Computed values

Ni6Pt10B in I4/mmm by r2SCAN -> net magnetic moment 0.5 μB/atom